First-principles data

Within r2SCAN meta-GGA, MgZnHgO3 (P2/m, No. 10) is found to have a theoretical E_g^dir of 1.307 eV.

ordered GaP0.8Sb0.2 (R3m, No. 160) was studied in r2SCAN meta-GGA, where its formation energy from the elements equals -0.41 eV atom⁻¹.